DFT results

Formula	Space group	Case	Functional	Remark	Result
SiC	P6₃mc	interstitial He at the C core of the basal 30° Shockley partial, 4H polytype, Burgers vector 1/3⟨1-100⟩, line along ⟨11-20⟩, glide plane (0001), core structure: glide set, with its core atoms paired along the line, one defect per 12.3 Å of line	HSE06 on r2SCAN geometries	the same calculation in r2SCAN missed its lab check in Si	binding energy to the dislocation (positive if they attract, charge 0) 1.26 eV
BN	F-43m	C on N's site next to Mg on B's site, charge -1, spin 1/2, about C3v symmetry, nucleus: B with 4 N at 1.54 to 1.57 Å, 3.73 Å from the atom with the most spin, mean of 3 alike	HSE06	in a test radical the isotropic part was over 25% off the all-electron value	principal ¹¹B hyperfine value (smallest in size) 5.02 MHz; principal ¹¹B hyperfine value (middle in size) 5.03 MHz; principal ¹¹B hyperfine value (largest in size) 9.14 MHz; core-polarization part of the isotropic ¹¹B hyperfine coupling -0.83 MHz
reaction NiCp(NO)* + H* → Ni(NO)* + CpH* on Al-terminated NiAl(100)	-	-	harmonic transition-state theory on optB88-vdW//rev-vdW-DF2	the same calculation in rev-vdW-DF2 missed its lab check on barriers; an adsorbate's ring lies on the surface, and has nearly left its metal; only an estimate, as no saddle converged	log10 of the forward rate constant in s⁻¹ (200 °C, per site at unit coverages) -9.5; log10 of the forward rate constant in s⁻¹ (300 °C, per site at unit coverages) -5.5; log10 of the forward rate constant in s⁻¹ (400 °C, per site at unit coverages) -2.6
bare monoclinic HfO2(-111)	-	recoil ejection of Hf from the surface, kick along the outward normal to the Hf atom, which has 6 Hf-O bonds to the surface and lies 0.91 Å below the highest atom, 1.31 nm² cell at 0 K, one trajectory after a recoil of 17.38 eV, the departing fragment being the kicked atoms with any ligands that hung on them, less any that have broken away	r2SCAN molecular dynamics	-	kinetic energy of the departing fragment along the normal (at 13.65 fs) 15.07 eV; kinetic energy of the departing fragment along the normal (at 25.26 fs) 12.22 eV; kinetic energy of the departing fragment along the normal (at 41.1 fs) 8.88 eV; kinetic energy of the departing fragment along the normal (at 58.99 fs) 6.13 eV; kinetic energy of the departing fragment along the normal (at 78.66 fs) 3.68 eV; kinetic energy of the departing fragment along the normal (at 108.3 fs) 2.30 eV